Q: What does r2SCAN+rVV10 with HSE06 band edges give for the R-3 MgTiO3 (0001)/R-3 NiTiO3 (0001) heterojunction?
A: The valence offset (film less substrate) is -1.14 eV and the conduction offset (film less substrate) is -0.0442 eV.

Task: estimate the r2SCAN+rVV10 with HSE06 band edges result for the P212121 BaGeO3 (001)/C2/m Ga2O3 (100) heterojunction.
Answer: valence offset (film less substrate) -0.123 eV and conduction offset (film less substrate) 1.21 eV

Task: estimate the r2SCAN+rVV10 with HSE06 band edges result for Cmcm Gd3NbO7(010) on P21/c TaON(100) (remark: 4f levels left out).
Answer: valence offset (film less substrate) 0.888 eV and conduction offset (film less substrate) 2.07 eV

Q: What does r2SCAN+rVV10 with HSE06 band edges give for the Fm-3m Na2S (110)/Fm-3m ScN (100) heterojunction?
A: The valence offset (film less substrate) is -1.67 eV and the conduction offset (film less substrate) is 0.994 eV.

Q: What does r2SCAN+rVV10 with HSE06 band edges give for the F-43m ThNiSn (100)/Pm-3m BaSnO3 (100) heterojunction?
A: The valence offset (film less substrate) is 3.11 eV and the conduction offset (film less substrate) is 0.759 eV.

Task: estimate the r2SCAN+rVV10 with HSE06 band edges result for the F-43m TiPtSn (100)/I-4 Cu2ZnGeTe4 (100) heterojunction, coincidence cell 2.
Answer: valence offset (film less substrate) -0.282 eV and conduction offset (film less substrate) 0.534 eV

Q: What does r2SCAN+rVV10 with HSE06 band edges give for the C2/c SrAl4O7 (110)/P4/nmm SnO (001) heterojunction?
A: The valence offset (film less substrate) is -2.99 eV and the conduction offset (film less substrate) is 2.35 eV.

Task: estimate the r2SCAN+rVV10 with HSE06 band edges result for the P-3m1 SrMg2N2 (10-11)/P63/mmc BN (0001) heterojunction.
Answer: valence offset (film less substrate) 3.54 eV and conduction offset (film less substrate) 0.971 eV